Calculated properties

monoclinic Na2BiSbS4 (P2/m) by r²SCAN -> electron effective mass mn* (density of states) 0.44 m0, electron effective density of states (Nc) at 300 K 7.4e+18 cm⁻³, E_CB2 − E_CB1 0.97 eV, hole mass 1.3 m0, hole DOS effective mass 5.0 m0, effective density of states for holes at T = 300 K 2.8e+20 cm⁻³
tetragonal RbTl(HF2)2 (I422) by r²SCAN -> m* of holes parallel to the (001) plane 1.6 m0, hole effective mass along the c axis 0.76 m0
monoclinic Sc5Pd2Pt5 (C2/m) by r²SCAN -> scandium 3d occupation number per atom 1.8, DOS-weighted average of E − EF over occupied Sc 3d states -2.95 eV, palladium 4d occupation number per atom 9.3, DOS-weighted average of E − EF over occupied Pd 4d states -3.27 eV, platinum 5d occupation number per atom 9.0, DOS-weighted average of E − EF over occupied Pt 5d states -3.59 eV
monoclinic PdAu2Ge4 (P2/m) by r²SCAN -> Pd 4d projected DOS at the Fermi level (states/eV per Pd atom) 0.16, Au 5d projected DOS at the Fermi level (states/eV per Au atom) 0.10, Ge 4s projected DOS at the Fermi level (states/eV per Ge atom) 0.063, Ge 4p projected DOS at the Fermi level (states/eV per Ge atom) 0.39
monoclinic SrY3Ir (P21/m) by r²SCAN -> distance between the nearest yttrium and iridium atoms 2.85 Å, distance between the nearest strontium and yttrium atoms 3.67 Å
tetragonal ScFeBC (P4/nmm) by r²SCAN with spin–orbit coupling -> spin part of the magnetisation 0.54 T
monoclinic TiSnCl6 (C2/m) by r²SCAN+rVV10 -> [101]-direction electron mass 0.46 m0, electron m* at 3° relative to [10−1] 13 m0, electron effective mass along [010] 20 m0
GeVO(PO4) (P-1) by r²SCAN+U shifted to the HSE06 gap -> direct absorption edge (α = 1 μm⁻¹) 3.01 eV, computed excess of the optical onset over the energy gap 0.05 eV, direct absorption edge (α = 10 μm⁻¹) 5.41 eV, optical absorption coefficient for vertical transitions at a wavelength of 589 nm 0.00 per μm, limiting efficiency of a 0.5-micrometre-thick solar cell based on the direct absorption spectrum 3.5 %